According to PBEsol+SOC, MnCo2Pd [P4mm] (at 9 GPa) has a magnetic moment of 1.82 μ_B/atom.